First-principles data

When C6MoScTi2W2 in No. 160 is calculated with r²SCAN, the shear modulus G is 206 GPa and the modulus of elasticity in tension is 505 GPa.
We ran r2SCAN+rVV10 on Sr4Ge3N2 in P21/m and found that its D_calc is 4.69 g/cm^3, its energy above the lowest-energy combination of other phases is 8 meV atom⁻¹, its cohesion energy is 4.11 eV/atom and its density of states at the Fermi level is 0.19 per eV per atom.